Calculated properties

Within r²SCAN+rVV10, Zr2PtSb4 (P21/m) is found to have a density of 9.03 g/cm³, an energy above the lowest-energy combination of other phases of 94 meV/atom and a density of states at the Fermi level of 0.39 per eV per atom.

Within r2SCAN, ZnTa2O5 (#14) is found to have a cell volume per atom of 12.7 Å3/atom.